DFT results

benzotriazole adsorbed on Si(111), with one H on each top Si atom, molecular adsorption, coverage 0.87 nm⁻²
functional: r²SCAN+rVV10
net QTAIM charge of the adsorbate: 0.00 e
change in vacuum level on adsorption: 0.07 eV